Formula & Symmetry & Case & Method & Remark & Result \\
\hline
cubic gallium monoarsenide & - & Ga$_{\mathrm{As}}$–Te$_{\mathrm{As}}$ pair, in its lowest form at each charge & HSE06 & the spin is unsure; it may have changed its form & charge transition level ε(+1/0) relative to the VBM at -2% biaxial strain in the (001) plane, most favorable defect orientation 0.222 eV \\
diamond cubic elemental silicon & No. 227 & Bi$_{\mathrm{Si}}$–Te$_{\mathrm{Si}}$ pair, in its lowest form at each charge & HSE06 & the pair may not be bound; a charge isn't stable at this strain & charge transition level ε(+3/+1) relative to the VBM at -2% biaxial strain in the (001) plane, most favorable defect orientation -0.032 eV; charge transition level ε(+3/+1) relative to the VBM at +2% biaxial strain in the (001) plane, most favorable defect orientation -0.062 eV \\